## alpha-cristobalite SiO2 [P41212], (001) surface, 8.8 Å film
r2SCAN results
CBM depth below vacuum: 4.02 eV
measured: SiO2 (amorphous): electron affinity 0.9 eV (298 K)

## Ga2Pd9Ta [P4/mmm, #123], neutral Ta vacancy, 48-atom supercell
HSE06 results
remark: doubtful
electronic density of states near the Fermi level (within about 0.4 eV): 0.354 states/eV per atom

## TiZrHfSe6 [Cm, #8]
HSE06+D3(BJ) results
theoretical Eg: 0.66 eV

## Tl2SeSO4F2 [Pm]
EV93 results
remark: doubtful
electron band mass: 1.40 m₀

## InAlScYN4 [Cm, #8]
WC results
electron band mass: 0.47 m₀

## TiIrO4 [Pmn21], (100) surface, 9.2 Å film
MACE-MPA-0 (machine-learned potential) results
surface formation energy: 1.49 J m⁻²

## NiPtBi3 [P21/m]
MACE-MPA-0 (machine-learned potential) results
mean atomic volume: 24.1 Å³ per atom

## chalcostibite CuSbS2 [Pnma, #62], In on the Cu site, on 1 of 8 sublattice sites
PET-OMAD-S+D3(BJ) (machine-learned potential) results
substitution energy E_sub: 0.46 eV

## CuNiLa2O6 [R-3, #148]
PET-OMat-S (machine-learned potential) results
bulk modulus: 144 GPa

## CaSr2 [I4/mmm, #139]
r2SCAN results
electronic density of states near the Fermi level (within about 0.2 eV): 1.265 states/eV per atom

## IrTa [I41/amd, #141], Nb on the Ta site, on 1 of 18 sublattice sites
HSE06 results
substitution energy E_sub: 0.17 eV

## Sc2In2GaN5 [Immm]
SevenNet-l3i5 (machine-learned potential) results
bulk modulus: 189 GPa

## InHgTlCl6 [P312, #149], neutral Li interstitial, 27-atom supercell
PBEsol results
remark: doubtful: the moment doesn't fit the electron count, so bands are partly filled on this k-mesh
theoretical largest energy gap near the Fermi level: 2.137 eV
theoretical E_LUMO − E_HOMO: 0.000 eV

## BiNiLa [P63/mmc, #194], P on the Bi site, on 1 of 12 sublattice sites
HSEsol results
electronic density of states near the Fermi level (within about 0.4 eV): 0.330 states/eV per atom

## Ga5Au2, (001)-oriented slab, slab thickness of about 10 Å, indexed in the ordered cell, Au atoms nearest the surface replaced with Ag
r2SCAN results
work function φ: 4.28 eV

## FeF2 [C2/m], (110) surface, 9.2 Å film
HISS results
remark: not the ground state
magnetic moment: 1.33 μ_B/atom

## FeWMn6 [Amm2, #38]
MACE-MPA-0 (machine-learned potential) results
mean atomic volume: 11.8 Å³ per atom

## Y2Sb [Pnma], (010) surface, 8.6 Å film
r2SCAN results
work function φ: 3.27 eV

## Zn3CdMg3O7 [Cm, #8], neutral Zn vacancy (site 3 of 3), vs. pure elements, 28 atoms/cell
r²SCAN+rVV10 results
energy of formation: 6.48 eV

## CdS(010) surface [Pmmn, #59], 19.1 Å thin film
HSEsol+SOC results
CBM depth below vacuum: 4.26 eV
measured: CdS (P63mc): electron affinity 4.5 eV (approximate value)

## Pb8S6SeTe [P2/m, #10], Sn on the Pb site (site 3 of 4), on 1 of 16 sublattice sites
r²SCAN+rVV10 results
substitution energy E_sub: 0.53 eV

## Cu3Au5 [Cmmm, #65], Ni on the Au site (site 1 of 3), on 1 of 20 sublattice sites
PBEsol results
substitution energy E_sub: 0.14 eV

## SrCa3Zn [Cm]
AM05 results
electronic density of states near the Fermi level (within about 0.2 eV): 1.107 states/eV per atom

## BaAl2Ti2O8 [P-3], (10-11) surface, 4.1 Å film
PBEsol results
theoretical smallest valence-to-conduction band gap at the same k-point: 4.096 eV

## Ga2SrBaF10 [C2, #5]
r2SCAN results
energy relative to the composition-weighted average of SrGaF5 and BaGaF5 in their C2/c forms: 2.958 meV atom⁻¹

## Bi4MgO8 [P-1, #2], F on the O site (next to 3 Bi), 6.25% F substitution
PBEsol results
remark: doubtful: the moment doesn't fit the electron count, so bands are partly filled on this k-mesh
total spin moment ms of the cell: 0.555 μB
largest atomic spin magnetic moment: 0.097 μB

## Ni2YSiP [I4mm, #107]
MACE-MPA-0 (machine-learned potential) results
isotropic shear modulus μ (Hill approximation): 72.04 GPa
VRH-averaged elastic modulus E: 182.4 GPa
c11: 234.0 GPa
c12: 55.14 GPa
c13: 94.92 GPa
c33: 211.2 GPa

## ZnAuFe [P4/nmm, #129]
r2SCAN results
electronic density of states near the Fermi level (within about 0.2 eV): 0.453 states/eV per atom
spin polarization near EF: -38.02 %
largest atomic spin magnetic moment: 2.832 μB

## GaNiPt4(100) surface [Cmmm, #65], 7.8 Å thin film
PBEsol+SOC results
work function φ: 5.33 eV

## Zn2Hg2CdSe5(100) surface [I-4m2, #119], 4.2 Å thin film
r2SCAN results
ionization potential: 5.61 eV

## Ni9MgGe2 [P4/mmm, #123], neutral Ni vacancy (site 1 of 4), vs. pure elements, 48 atoms/cell
PET-OMat-S (machine-learned potential) results
energy of formation: 1.23 eV

## NbTaFeBa3O9 [P3m1, #156]
SevenNet-l3i5 (machine-learned potential) results
bulk modulus: 128 GPa